crystal  space group  system  theory  calculated widest gap near the Fermi level [eV]  calculated gap between filled and empty levels [eV]
CdHg6ZnSe8  P-42m  -  DFT-HSE06  0.287  0.287
YSeO₃F  P2₁/m  As_O center (3-fold site), 16.7% As  DFT-HSE06  2.297  0.000